Simulation summary

When the etch step (*N)2(*NH)Si(OCH3) + HF(g) → (*N)2SiF(OCH3)···*NH2 (HF adding across the Si-N back bond (to *NH)) on β-Si3N4(0001) with 6.0 NH2 and 6.0 NH per nm² (1.50 nm² cell) is calculated with transition-state theory on HSE06-D3(BJ)//r2SCAN+rVV10 with a ωB97M-V cluster correction (remark: r2SCAN+rVV10 missed its lab check on barriers), the common logarithm of the rate in s⁻¹ per empty site for crossing the barrier from the gas at 1 Torr and 250 °C is -5.7, the common logarithm of the rate in s⁻¹ per empty site for crossing the barrier from the gas at 1 Torr and 600 °C is -2.5, the log₁₀[k(25 °C)/s⁻¹] for reaction from the adsorbed complex is -13.3, the log₁₀[k(250 °C)/s⁻¹] for reaction from the adsorbed complex is -2.3 and the log₁₀[k(600 °C)/s⁻¹] for reaction from the adsorbed complex is 3.6.

We ran transition-state theory on rev-vdW-DF2//r2SCAN+rVV10 on the etch step CH2F2(g) → CH2F (on 1 Mg and 1 O) + F (on 1 Mg) (CH2F2 breaking its C-F bond) on bare MgO(100) (1.41 nm² cell) (remark: not checked against measurements) and found that its common logarithm of the rate in s⁻¹ per empty site for crossing the barrier from the gas at 1 Torr and 25 °C is -29.3, its common logarithm of the rate in s⁻¹ per empty site for crossing the barrier from the gas at 1 Torr and 250 °C is -15.9, its common logarithm of the rate in s⁻¹ per empty site for crossing the barrier from the gas at 1 Torr and 600 °C is -8.6, its log₁₀[k(25 °C)/s⁻¹] for reaction from the adsorbed complex is -23.0, its log₁₀[k(250 °C)/s⁻¹] for reaction from the adsorbed complex is -7.9 and its log₁₀[k(600 °C)/s⁻¹] for reaction from the adsorbed complex is 0.2.

We ran transition-state theory on HSE06-D3(BJ)//r2SCAN+rVV10 on the reaction H2(g) + Br* → H* + HBr(g) (exchange with a surface group; the two bonds swap partners) at a surface Ge atom on Br-covered Ge(001)-2×1 (2.56 nm² cell) (remark: not checked against measurements) and found that its lg(r/s⁻¹) per free surface site, gas → TS, 1 Torr, 300 °C is -11.5, its lg(r/s⁻¹) per free surface site, gas → TS, 1 Torr, 400 °C is -9.2 and its lg(r/s⁻¹) per free surface site, gas → TS, 1 Torr, 500 °C is -7.5.

When the etch step (*Si)SiF3 + HF(g) → *SiH + SiF4(g) (HF breaking the last Si-Si back bond; once the site has reacted with 2 F2; Ge in place of one of the site's Si neighbours) on Si(100)-(2×1) surface with every surface dimer terminated by one F per atom (1.18 nm² surface cell) is calculated with transition-state theory on HSE06-D3(BJ)//r2SCAN+rVV10 (remark: r2SCAN+rVV10 missed its lab check on barriers), the log10 of the pseudo-first-order rate constant in s⁻¹ per free site, from the gas at 1 Torr and 25 °C is -19.2, the log10 of the pseudo-first-order rate constant in s⁻¹ per free site, from the gas at 1 Torr and 250 °C is -10.1, the log10 of the pseudo-first-order rate constant in s⁻¹ per free site, from the gas at 1 Torr and 600 °C is -5.1, the log10 of the rate coefficient in s⁻¹ for crossing the activation barrier from the adsorbed state, 25 °C is -12.5 and the log10 of the rate coefficient in s⁻¹ for crossing the activation barrier from the adsorbed state, 250 °C is -2.4.

We ran transition-state theory on RPBE//r2SCAN+rVV10 on the reaction SiH2Cl2(g) → SiHCl2* + H* (dissociative adsorption; SiHCl2 goes to the Si atom and H to the Ga atom) at the two atoms of one dimer (bare Si and bare Ga) on clean Si(001)-2×1 (2.36 nm² cell) (remark: r2SCAN+rVV10 missed its lab check on barriers) and found that its lg(r/s⁻¹) per free surface site, gas → TS, 1 Torr, 400 °C is -4.8, its lg(r/s⁻¹) per free surface site, gas → TS, 1 Torr, 600 °C is -3.4, its lg(r/s⁻¹) per free surface site, gas → TS, 1 Torr, 800 °C is -2.5 and its lg(r/s⁻¹) per free surface site, gas → TS, 1 Torr, 1000 °C is -1.8.

When the etch step (*O)3Si(OH) + H2O(g) → (*O)2Si(OH)2 + *OH (H2O breaking the Si-O back bond, with a neighbouring group of the surface as the proton's relay) on amorphous SiO2 with a surface OH density of 4.1 nm⁻² (at the Si atom initially coordinated to four O atoms at 1.59, 1.62, 1.64 and 1.65 Å, breaking the 1.65 Å bond, 1.45 nm² supercell) is calculated with transition-state theory on HSE06-D3(BJ)//r2SCAN+rVV10 (remark: r2SCAN+rVV10 missed its lab check on barriers; a higher saddle may lie on the way; one patch of a glass that a learned potential made; one site of one small amorphous model; the surface is metastable, as it has a lower form), the common logarithm of the rate in s⁻¹ per empty site for crossing the barrier from the gas at 1 Torr and 25 °C is -13.8, the common logarithm of the rate in s⁻¹ per empty site for crossing the barrier from the gas at 1 Torr and 250 °C is -7.4, the common logarithm of the rate in s⁻¹ per empty site for crossing the barrier from the gas at 1 Torr and 600 °C is -3.8, the log₁₀[k(25 °C)/s⁻¹] for reaction from the adsorbed complex is -13.3, the log₁₀[k(250 °C)/s⁻¹] for reaction from the adsorbed complex is -2.6 and the log₁₀[k(600 °C)/s⁻¹] for reaction from the adsorbed complex is 3.0.

When the reaction SiH4(g) + H* → SiH3* + H2(g) (exchange with a surface group; the molecule's H atom bonds to the surface group's H atom, and the rest of the molecule stays on the surface) at a surface N atom on GaN(000-1) surface with hydrogen adatoms (0.75 ML H coverage, 1.05 nm² surface cell) is calculated with transition-state theory on ωB97M-V//r2SCAN+rVV10 (remark: not checked against measurements), the lg(r/s⁻¹) per free surface site, gas → TS, 1 Torr, 700 °C is 0.1, the lg(r/s⁻¹) per free surface site, gas → TS, 1 Torr, 900 °C is 0.6, the lg(r/s⁻¹) per free surface site, gas → TS, 1 Torr, 1100 °C is 1.0, the lg(k/s⁻¹), adsorbed state → TS, at 700 °C is 8.1, the lg(k/s⁻¹), adsorbed state → TS, at 900 °C is 8.9 and the lg(k/s⁻¹), adsorbed state → TS, at 1100 °C is 9.4.

We ran transition-state theory on ωB97M-V//r2SCAN+rVV10 with a CCSD(T) cluster correction on the reaction SiCl2(g) + Cl* → SiCl3* (insertion in a surface bond) at a surface Si atom on chlorine-passivated silicon (001) 2×1 surface with one buried C atom just under the reaction site (2.36 nm² surface cell) (remark: not checked against measurements) and found that its lg(r/s⁻¹) per free surface site, gas → TS, 1 Torr, 400 °C is -0.9, its lg(r/s⁻¹) per free surface site, gas → TS, 1 Torr, 600 °C is -0.4, its lg(r/s⁻¹) per free surface site, gas → TS, 1 Torr, 800 °C is -0.1, its lg(r/s⁻¹) per free surface site, gas → TS, 1 Torr, 1000 °C is 0.2, its lg(k/s⁻¹), adsorbed state → TS, at 400 °C is 7.8 and its lg(k/s⁻¹), adsorbed state → TS, at 600 °C is 8.6.

We ran transition-state theory on ωB97M-V//r2SCAN+rVV10 on the etch step *HfCl2 + HCl(g) → *HfCl2-Cl + H (on 1 O) (HCl splitting its H-Cl bond) on chlorinated m-HfO2(-111) with Cl coverages of 2.3 nm⁻² terminal and 6.9 nm⁻² bridging (at a site where one Hf atom starts bonded to O at 1.98, O at 2.03, O at 2.06, O at 2.17, O at 2.31, Cl at 2.42, Cl at 2.73 Å, 1.31 nm² cell) (remark: not checked against measurements; includes the strain of a crowded layer) and found that its log10 of the pseudo-first-order rate constant in s⁻¹ per free site, from the gas at 1 Torr and 25 °C is -32.1, its log10 of the pseudo-first-order rate constant in s⁻¹ per free site, from the gas at 1 Torr and 250 °C is -17.5, its log10 of the pseudo-first-order rate constant in s⁻¹ per free site, from the gas at 1 Torr and 600 °C is -9.6, its log10 of the rate coefficient in s⁻¹ for crossing the activation barrier from the adsorbed state, 25 °C is -26.9, its log10 of the rate coefficient in s⁻¹ for crossing the activation barrier from the adsorbed state, 250 °C is -10.6 and its log10 of the rate coefficient in s⁻¹ for crossing the activation barrier from the adsorbed state, 600 °C is -1.9.

We ran transition-state theory on HSE06-D3(BJ)//r2SCAN+rVV10 on the etch step (*Ge)(*Si)SiCl2 + HCl(g) → (*Ge)SiCl3 + *SiH (HCl breaking the Si-Si back bond; once the site has reacted with 1 Cl2) on Si0.5Ge0.5(100)-(2×1), with one Cl on each dimer atom (1.22 nm² cell) (remark: r2SCAN+rVV10 missed its lab check on barriers; includes the strain of a crowded layer; one random arrangement of the alloy) and found that its log10 of the pseudo-first-order rate constant in s⁻¹ per free site, from the gas at 1 Torr and 25 °C is -22.2, its log10 of the pseudo-first-order rate constant in s⁻¹ per free site, from the gas at 1 Torr and 250 °C is -11.6, its log10 of the pseudo-first-order rate constant in s⁻¹ per free site, from the gas at 1 Torr and 600 °C is -5.9, its log10 of the rate coefficient in s⁻¹ for crossing the activation barrier from the adsorbed state, 25 °C is -15.9 and its log10 of the rate coefficient in s⁻¹ for crossing the activation barrier from the adsorbed state, 250 °C is -4.3.

We ran transition-state theory on RPBE//r2SCAN+rVV10 on the reaction GeH4(g) + Cl* → H* + GeH3Cl(g) (exchange with a surface group; the two bonds swap partners) at a surface Si atom on Cl-covered Si(001)-2×1, with one P atom just under the site (2.36 nm² cell) (remark: not checked against measurements; a lower path may exist) and found that its lg(r/s⁻¹) per free surface site, gas → TS, 1 Torr, 400 °C is -11.5, its lg(r/s⁻¹) per free surface site, gas → TS, 1 Torr, 600 °C is -8.0, its lg(r/s⁻¹) per free surface site, gas → TS, 1 Torr, 800 °C is -5.7 and its lg(r/s⁻¹) per free surface site, gas → TS, 1 Torr, 1000 °C is -4.1.

When the etch step *In + *OH + HCl(g) → *In-Cl + H2O(g) (HCl turning OH into H2O, with its Cl going to In; once the site has reacted with 1 HCl) on bare a-InGaZnO4 (1.16 nm² surface cell) is calculated with transition-state theory on HSE06-D3(BJ)//r2SCAN+rVV10 (remark: not checked against measurements; one patch of a glass that a learned potential made; the products lie above the transition state; the reference surface relaxed to a lower form), the log10 of the pseudo-first-order rate constant in s⁻¹ per free site, from the gas at 1 Torr and 250 °C is 4.7, the log10 of the pseudo-first-order rate constant in s⁻¹ per free site, from the gas at 1 Torr and 600 °C is 3.8, the log10 of the rate coefficient in s⁻¹ for crossing the activation barrier from the adsorbed state, 25 °C is 6.2, the log10 of the rate coefficient in s⁻¹ for crossing the activation barrier from the adsorbed state, 250 °C is 8.8 and the log10 of the rate coefficient in s⁻¹ for crossing the activation barrier from the adsorbed state, 600 °C is 10.2.